Computed values

compound; space group; case; functional; remark; result
gamma-CuTi; P4/nmm, No. 129; 15 GPa; DFT-r2SCAN; -; "electronic DOS in a window of about ±0.2 eV centered on the Fermi energy 0.517 states/eV per atom; average band velocity magnitude at E_F 4.294 10⁵ m/s"
RuSi2; Fm-3m, No. 225; -; r2SCAN+rVV10; -; "electronic DOS in a window of about ±0.2 eV centered on the Fermi energy 0.683 states/eV per atom; average band velocity magnitude at E_F 6.166 10⁵ m/s"
Ga4Na; I4/mmm, No. 139; -3.6% equibiaxial strain in (001), other strain components zero; DFT-PBE; -; "electronic DOS in a window of about ±0.2 eV centered on the Fermi energy 0.196 states/eV per atom; E_strained − E_unstrained 14.90 meV/atom; ⟨σ_∥⟩ (tension positive) -3.770 GPa"
AgCsF3; I4/mcm, No. 140; +0.8% biaxial strain parallel to (001); vdW-DF-cx; -; "electronic DOS in a window of about ±0.2 eV centered on the Fermi energy 0.260 states/eV per atom; E_strained − E_unstrained 0.243 meV/atom; ⟨σ_∥⟩ (tension positive) 0.527 GPa"
NbWS4; P-6m2, No. 187; -; rev-vdW-DF2; -; electronic DOS in a window of about ±0.2 eV centered on the Fermi energy 0.427 states/eV per atom
TiKS2; R-3m, No. 166; -; DFT-PBE; -; "electronic DOS in a window of about ±0.2 eV centered on the Fermi energy 0.444 states/eV per atom; average band velocity magnitude at E_F 1.944 10⁵ m/s; spin polarization near E_F 60.35 %; largest on-site spin moment 0.768 μB"
LaTh; Pm-3m, No. 221; -; PBEsol+U; -; "electronic DOS in a window of about ±0.2 eV centered on the Fermi energy 2.044 states/eV per atom; average band velocity magnitude at E_F 3.602 10⁵ m/s"
Ta5W3; P2/m, No. 10; sheared by +1.5% between the [001] and [010] axes; DFT-r2SCAN; -; "electronic DOS in a window of about ±0.2 eV centered on the Fermi energy 0.736 states/eV per atom; E_strained − E_unstrained 1.104 meV/atom; shear stress τ 1.339 GPa"
CdCo; P-6m2, No. 187; -; optB86b-vdW; -; "electronic DOS in a window of about ±0.2 eV centered on the Fermi energy 1.320 states/eV per atom; average band velocity magnitude at E_F 2.305 10⁵ m/s; spin polarization near E_F -75.27 %; largest on-site spin moment 1.525 μB"
Fe2RuBiO6; R3, No. 146; -; DFT-PBEsol; doubtful; "electronic DOS in a window of about ±0.2 eV centered on the Fermi energy 0.537 states/eV per atom; spin polarization near E_F -81.07 %; largest on-site spin moment 3.552 μB"
Sn6PrLu; P4/mmm, No. 123; +1.6% biaxial strain parallel to (001); DFT-PBE; -; "electronic DOS in a window of about ±0.2 eV centered on the Fermi energy 0.950 states/eV per atom; spin polarization near E_F 45.16 %; largest on-site spin moment 2.112 μB; E_strained − E_unstrained 1.798 meV/atom; ⟨σ_∥⟩ (tension positive) 0.899 GPa"
L10 InMg; -; +2% equibiaxial strain in (110), other strain components zero; PW91; -; "electronic DOS in a window of about ±0.2 eV centered on the Fermi energy 0.435 states/eV per atom; average band velocity magnitude at E_F 12.31 10⁵ m/s"
InRh2Ge3; Fmm2, No. 42; -; DFT-PBE; -; electronic DOS in a window of about ±0.2 eV centered on the Fermi energy 0.455 states/eV per atom
B2 RuAl; Pm-3m; at 4 GPa; DFT (LDA); -; "electronic DOS in a window of about ±0.2 eV centered on the Fermi energy 0.749 states/eV per atom; average band velocity magnitude at E_F 5.832 10⁵ m/s"
NiMo2; Fm-3m, No. 225; -; DFT (LDA); -; electronic DOS in a window of about ±0.2 eV centered on the Fermi energy 1.243 states/eV per atom
hafnium indium carbide MAX phase; P6_3/mmc, No. 194; +2.4% uniaxial deformation along [1-100], cell otherwise fixed; DFT-PBE; -; "electronic DOS in a window of about ±0.2 eV centered on the Fermi energy 0.250 states/eV per atom; E_strained − E_unstrained 8.494 meV/atom; σ (uniaxial, tension positive) 6.165 GPa"